Calculations on Nb6NiCu in I4/mmm with PBEsol yield a DOS near E_F (about ±0.2 eV) of 1.039 states/eV per atom, a VRH shear modulus G of 45.65 GPa, an isotropic Young's modulus in the Voigt–Reuss–Hill (VRH) scheme of 126.5 GPa, an elastic stiffness coefficient c11 of 256.9 GPa, an elastic stiffness coefficient c12 of 181.0 GPa and an elastic stiffness coefficient c13 of 130.3 GPa.

With r2SCAN+SOC, we obtain for Sn2Ge2BSi7 in P1 (close pair) (remark: doubtful: it includes the strain energy of another functional's geometry) a defect pairing energy (negative when pairing is favourable) of 0.858 eV.

With PBEsol, we obtain for CsLiTeCl6 in P312 an effective mass of electrons of 1.65 m_e.

Calculations on Ga replacing Sn in MnSn2SbO8 in Cmmm (1 in 4) with r²SCAN yield a DOS near E_F (about ±0.4 eV) of 0.068 states/eV per atom, a spin polarization near E_F of 93.56 %, a total magnetization of the cell of 7 Bohr magnetons and a maximum local spin moment of 3.422 Bohr magnetons.